| Compound | Space group | Method | Permittivity at 633 nm (ε1) | Permittivity at 633 nm (ε2) |
|---|---|---|---|---|
| LaHfRh | P4/nmm | r2SCAN meta-GGA | 0.99 | 18 |